Within PBEsol, LuNa3Cl6 (No. 146) is found to have a volume per atom of 25.3 Å³/atom. Within SevenNet-l3i5 (machine-learned potential), Al2Ga3N3Sb2 (No. 8) is found to have a K_0 of 43 GPa. Within MACE-MPA-0 (machine-learned potential), Cd5FeY (No. 123) (+0.8% (110) biaxial strain) (remark: not the ground state) is found to have a ΔE vs. the undeformed cell of 0.733 meV atom⁻¹ and a mean biaxial stress (tension positive) of 0.640 GPa. Within r2SCAN, Au2Co2TeO6 (C2/m) (+4.5% biaxial strain in the (010) plane) is found to have a calculated band-gap energy of 0.21 eV. Within HSE06, Li5SbO5 (C2/m) (on the lattice of Li5BiO5) is found to have an average distance from each atom to its closest neighbor of 1.996 angstrom and a mean bond length between the Sb site and its 6 nearest neighbours of 2.014 angstrom. Within vdW-DF2, ZrCr2S4 (No. 12) (spin-unpolarized) is found to have a D(E) averaged from about 0.4 eV below to about 0.4 eV above E_F of 0.871 states/eV per atom. NiTaTi2 (No. 40) was studied in HSE06 (remark: doubtful: it includes the strain energy of another functional's geometry), where its E_f equals -0.13 eV atom⁻¹. MnNi3S4 (P-43m) was studied in PBEsol+DMFT, where its largest screened d-shell local moment in the paramagnetic phase equals 0.148 Bohr magnetons, its max. instantaneous d moment equals 1.988 Bohr magnetons and its effective mass enhancement equals 1.344. La2RbCsO4 (No. 187) was studied in PBEsol (remark: without LO-TO splitting), where its highest Γ-point phonon frequency equals 425 1/cm. Within PBEsol, BiAlS (No. 62) is found to have a volume per atom of 25.6 Å³/atom. AcLi3Sb2 (No. 164) was studied in MS0, where its volume per atom equals 24.0 Å³/atom. Within EAM (force field), Cu2NiCo2 (No. 12) is found to have a volume per atom of 11.3 Å³/atom. CoAu5 (No. 65) (magnetic moments reversed on every other (001) plane) was studied in PBEsol, where its D_calc equals 17.98 g/cm3 and its average distance from each atom to its closest neighbor equals 2.783 angstrom. Ni3GeTe4 (No. 121) was studied in HSE06, where its E_f equals -0.08 eV atom⁻¹. NiLaMg2 (No. 63) was studied in PBEsol+DMFT, where its largest screened d-shell local moment in the paramagnetic phase equals 0.028 Bohr magnetons, its max. instantaneous d moment equals 0.926 Bohr magnetons and its effective mass enhancement equals 1.076. Al3Pu (No. 221) was studied in r2SCAN, where its volume per atom equals 19.1 Å³/atom.